Calculated properties

DFT (PBEsol) gives the (0 1 0) facet of CdNaAs (Pnma) (film 8.9 angstroms in thickness) a surface energy of 0.53 J/m².